formula & space group & case & functional & result \\
\hline
AlSrLi$_{3}$Te$_{4}$ & P-43m, cubic & (001) in-plane biaxial strain of +2%, no out-of-plane cell relaxation & PET-OMat-S (machine-learned potential) & energy relative to the unstrained cell 5.133 meV/atom; mean in-plane stress, positive in tension 1.228 GPa \\
GaSc$_{4}$N$_{5}$ & C2/m, monoclinic & - & DFT-r2SCAN & electron effective mass 0.34 electron masses \\